R-Nb₂O₅ (C2/m, #12), +0.75% biaxial strain parallel to (100)
functional: PBEsol
conduction-band effective mass: 0.64 m_0
expt.: Nb2O5 (α): electron mass 4 m_e (oxygen-deficient, n-type, Seebeck effect)

BiN₂F₅ (Immm, #71)
functional: rev-vdW-DF2
conduction-band effective mass: 1.62 m_0

hexagonal GeO₂, uniaxially strained by -3% along [0001], zero transverse strain
functional: r2SCAN
conduction-band effective mass: 0.40 m_0

SnCoBr₆ (R3̄, #148)
functional: HSE06
conduction-band effective mass: 0.45 m_0

AcLi₃As₂ (P3̄m1, #164)
functional: PBEsol
conduction-band effective mass: 0.25 m_0

RhBa₃C₃N₃ (P6₃/m, #176), -1.6% [112̄0] uniaxial strain
functional: PBEsol
conduction-band effective mass: 0.75 m_0

C₁₀H₂Cl₂O₂S₂ (C2/c, #15)
functional: r2SCAN+rVV10
conduction-band effective mass: 3.66 m_0

YGeTaO₆ (P312, #149)
functional: N12
conduction-band effective mass: 0.71 m_0